formula; system; functional; remark; unrelaxed binding energy of SiH (cost of removal as a neutral unit, all atoms fixed) [eV]
H/Si(111) with one H atop every surface Si atom; recoil ejection of SiH from the surface, kick 25° from the outward normal at a random open azimuth to the group SiH as a whole, which has 3 Si-Si bonds to the surface and whose Si lies 1.50 Å below the highest atom, 1.15 nm² cell at 0 K; RPBE on r²SCAN geometries; the same calculation in r2SCAN missed its lab check on differences between elements' cohesive energies; 6.10